freestanding polar orthorhombic (Pmn2_1) HfO2 (010) slab with 6 cation layers, bare slab, Miller indices for a 3.4 × 5.1 × 3.8 Å cell by LDA on r2SCAN+rVV10 geometries (remark: not checked against measurements) → surface energy γ (mean of both faces) 1.28 J/m^2, relative energy ΔE referenced to monoclinic P21/c bulk 444.7 meV per cation, energy of the parent bulk crystal relative to the bulk monoclinic (P21/c) phase 101.0 meV per cation, unsigned vacuum potential jump ΔV_vac between opposite faces 0.00 eV